| formula | symmetry | case | method | result |
|---|---|---|---|---|
| Al3GaN4 | Cm | conduction electrons | PBEsol on HSE06 bands | 300 K drift mobility 910 cm2/V·s; μw (300 K) 140 cm2/V·s; D(300 K) 24 cm²/s; momentum scattering time (300 K) 150 fs; acoustic phonon contribution to resistivity (to the nearest 5%) 35; conductivity mass (300 K) 0.29 m_e |
| 2H-S2Sn | - | holes | PBEsol on HSE06 bands with spin–orbit coupling | 300 K charge-carrier drift mobility parallel to the a-axis 2.7 cm2/V·s; carrier drift mobility in the c direction at 300 K 15 cm2/V·s |
| CdTe4Zn3 | P-43m | holes | PBEsol on HSE06 bands with spin–orbit coupling | 300 K drift mobility 140 cm2/V·s; μw (300 K) 93 cm2/V·s; D(300 K) 3.6 cm²/s; momentum scattering time (300 K) 40 fs; acoustic phonon contribution to resistivity (to the nearest 5%) 10; conductivity mass (300 K) 0.51 m_e |
| hexagonal GaS | - | conduction electrons | PBEsol on HSE06 bands | 300 K drift mobility 42 cm2/V·s; μw (300 K) 170 cm2/V·s; D(300 K) 1.1 cm²/s; momentum scattering time (300 K) 14 fs; acoustic phonon contribution to resistivity (to the nearest 5%) 10; conductivity mass (300 K) 0.59 m_e |